{"formula": "Mg2Pt3Ga2", "sg": "#166", "xc": "r²SCAN", "volume-normalized absorption cross section of a small nanosphere in water (400–700 nm) [μm²/μm³]": 21, "volume-normalized absorption cross section of a small nanosphere in water (700–1350 nm) [μm²/μm³]": 4.2}
{"formula": "GdRh3Si2", "sg": "#191", "xc": "r²SCAN", "volume-normalized absorption cross section of a small nanosphere in water (400–700 nm) [μm²/μm³]": 20, "volume-normalized absorption cross section of a small nanosphere in water (700–1350 nm) [μm²/μm³]": 3.6}
{"formula": "RuPdAl2", "sg": "#225", "xc": "r²SCAN", "volume-normalized absorption cross section of a small nanosphere in water (400–700 nm) [μm²/μm³]": 20, "volume-normalized absorption cross section of a small nanosphere in water (700–1350 nm) [μm²/μm³]": 6.9}
{"formula": "Ra2AmWO6", "sg": "#225", "xc": "r2SCAN+U", "volume-normalized absorption cross section of a small nanosphere in water (400–700 nm) [μm²/μm³]": 0.09, "volume-normalized absorption cross section of a small nanosphere in water (700–1350 nm) [μm²/μm³]": 25}
{"formula": "Mn3Pd4Sn", "sg": "#139", "xc": "r²SCAN", "volume-normalized absorption cross section of a small nanosphere in water (400–700 nm) [μm²/μm³]": 14, "volume-normalized absorption cross section of a small nanosphere in water (700–1350 nm) [μm²/μm³]": 4.8}
{"formula": "Y6Ir5Cu", "sg": "Immm", "xc": "r²SCAN", "volume-normalized absorption cross section of a small nanosphere in water (400–700 nm) [μm²/μm³]": 24, "volume-normalized absorption cross section of a small nanosphere in water (700–1350 nm) [μm²/μm³]": 4.7}
{"formula": "Mg5Rh2", "sg": "#166", "xc": "r²SCAN", "volume-normalized absorption cross section of a small nanosphere in water (400–700 nm) [μm²/μm³]": 21, "volume-normalized absorption cross section of a small nanosphere in water (700–1350 nm) [μm²/μm³]": 5.6}
{"formula": "Y4RuAu", "sg": "#15", "xc": "r²SCAN", "volume-normalized absorption cross section of a small nanosphere in water (400–700 nm) [μm²/μm³]": 19, "volume-normalized absorption cross section of a small nanosphere in water (700–1350 nm) [μm²/μm³]": 6.5}